1. Ga2InAsSb2 (space group P3m1): r2SCAN+SOC density of states within about 0.2 eV of the Fermi level 0.044 states/eV per atom
2. Ta$_{2}$HfN$_{3}$ (space group P$\bar{6}$): PW91 density of states within about 0.2 eV of the Fermi level 0.234 states/eV per atom
3. C16 Zr$_{2}$Ni, -0.8% biaxial strain in the (001) plane: BLYP density of states within about 0.2 eV of the Fermi level 1.121 states/eV per atom, energy relative to the unstrained cell 1.123 meV/atom, mean in-plane stress, positive in tension -1.279 GPa
4. GeSb2Te4 (space group R-3m): LAK density of states within about 0.2 eV of the Fermi level 0.267 states/eV per atom